Within r²SCAN, potassium on the barium site in tetragonal Fe2BaPAs (I4mm, No. 107) (1 in 5) is found to have a length of lattice vector a of 3.829 angstrom, a length of lattice vector c of 12.67 angstrom, a mean distance between the dopant and its 22 nearest neighbours of 3.651 angstrom and a per-atom volume change ΔV/V0 of -0.096 %. HT-CoLiO2 was studied in GGA-PBE, where its length of lattice vector a equals 2.848 angstrom, its length of lattice vector c equals 14.01 angstrom, its mass per unit volume equals 4.955 g cm⁻³, its nearest-neighbor distance averaged over all atoms equals 1.977 angstrom and its shortest interatomic distance equals 1.933 angstrom. In experiments on it, a = 2.816, c = 14.056 Å (alpha-NaFeO2 type) and the density is 5.1 g/cm³ (α-NaFeO2 type, theoretical (X-ray) density). Within GGA-PBEsol, phosphorus on the nitrogen site (site 1 of 6) in trigonal AlGa5N6 (P3m1, No. 156) (1 in 24) is found to have a length of lattice vector a of 3.197 angstrom, a length of lattice vector c of 15.62 angstrom, a mean distance between the dopant and its 4 nearest neighbours of 2.178 angstrom and a per-atom volume change ΔV/V0 of 2.748 %. Within r²SCAN, sulfur on the nitrogen site in tetragonal Zr2N (P4_2/mnm, No. 136) (1 in 8) is found to have a length of lattice vector a of 5.476 angstrom, a length of lattice vector c of 3.346 angstrom, a mean distance between the dopant and its 6 nearest neighbours of 2.444 angstrom and a per-atom volume change ΔV/V0 of 3.547 %.